DFT results

formula & space group & theory & result \\
\hline
Ta₂MoZn & P4/mmm, no. 123 & SG4 & volume 16.1 Å³ per atom \\
FeCu₂Ga₄ & I4/mmm, no. 139 & SG4 & density of states within about 0.2 eV of the Fermi level 0.462 states/eV per atom \\